Calculated properties

When the band of the rock of CH3 bonded to N (the 2nd highest in wavenumber of 3 such; 2 modes per cell) at the reacting site before the step N-Hf(NH2)(NMe2)2* + NH3 → N-Hf(NH2)2(NMe2)* + HNMe2 (earlier: Hf(NMe2)4 binds at N-H and loses NMe2 as HNMe2, then NH3 replaces the grafted group's NMe2 with NH2, releasing HNMe2) on β-Si3N4(0001) with surface densities of 6.0 nm⁻² for NH2 and 6.0 nm⁻² for NH (1.5 nm² per periodic cell) is calculated with rev-vdW-DF2 (remark: not checked against measurements), the IIR per cell (E ⊥ surface) is 3.4 km/mol. When the band of the C-H stretch of CH3 bonded to two Mo and Pt (the 2nd highest in wavenumber of 3 such; one mode per cell) at the reacting site after the step Pt(MeCp)Me3 → Pt(MeCp)Me2* + Me* on Mo(110) (clean) (1.1 nm² per periodic cell) is calculated with r2SCAN+rVV10 (remark: not checked against measurements; other bonds also changed, which the equation doesn't show; the product may have lower forms), the IIR per cell (E ⊥ surface) is 0.4 km/mol. When the band of the Si-O stretch of O bonded to Hf and Si (mixed with the bend of OH bonded to Hf and Si; Hf-O stretch of O bonded to Hf and Si; one mode per cell) at the reacting site before the step O-HfCl(OH)2* + H2O → O-Hf(OH)3* + HCl (earlier: HfCl4 binds at O-H and loses Cl as HCl, then H2O replaces the grafted group's Cl with OH, releasing HCl (twice)) on α-cristobalite SiO2(101) surface with 4.9 single silanol groups per nm² (1.6 nm² per periodic cell) is calculated with rev-vdW-DF2 (remark: not checked against measurements), the IIR per cell (E ⊥ surface) is 370 km/mol. When the band of the symmetric C-H stretch of CH3 bonded to three Ru (one mode per cell) at the reacting site after the step InMe3 → InMe2* + Me* on Ru(0001) (clean) (1.0 nm² per periodic cell) is calculated with rev-vdW-DF2 (remark: not checked against measurements; the product may have lower forms), the IIR per cell (E ⊥ surface) is 0.0 km/mol. We ran rev-vdW-DF2 on the band of the bend of OH bonded to two Hf (the lower in wavenumber of 2 such; 3 modes per cell) at the reacting site before the step O-H* + O-MoO2Cl* → (O)2MoO2* + HCl (earlier: MoO2Cl2 binds at O-H and loses Cl as HCl) on hydroxylated (001) surface of monoclinic HfO2 with 7.6 bridging OH groups per nm² (1.1 nm² per periodic cell) (remark: not checked against measurements) and found that its IIR per cell (E ⊥ surface) is 21 km/mol. When the band of the rock of CH3 bonded to Si (the highest in wavenumber of 3 such; 3 modes per cell) at the reacting site after the step O-H* + SiMe3(NMe2) → O-SiMe3* + HNMe2 on GaAs(110) fully covered with Ga–OH and As–H groups (one adsorbate per top-layer Ga or As) (1.4 nm² per periodic cell) is calculated with GGA-PBEsol (remark: not checked against measurements; the product may have lower forms), the IIR per cell (E ⊥ surface) is 9.1 km/mol. When the band of the rock of CH3 bonded to Si (the 3rd highest in wavenumber of 3 such; one mode per cell) at the reacting site after the step O-H* + SiMe3(NMe2) → O-SiMe3* + HNMe2 on Si0.5Ge0.5(100) bearing OH at the Si end and H at the Ge end of each dimer, zigzagging along the dimer row (1.2 nm² per periodic cell) is calculated with r2SCAN+rVV10 (remark: not checked against measurements; one random arrangement of the alloy; the product may have lower forms), the IIR per cell (E ⊥ surface) is 0.0 km/mol. We ran r2SCAN+rVV10 on the band of the rock of CH3 bonded to N (the 2nd highest in wavenumber of 3 such; one mode per cell) at the reacting site after the step SiMe3(NMe2) → SiMe3* + NMe2* on unpassivated Si(100) reconstructed into asymmetric dimers with p(2×2) periodicity (1.2 nm² per periodic cell) (remark: not checked against measurements; the product may have lower forms) and found that its IIR per cell (E ⊥ surface) is 2.2 km/mol.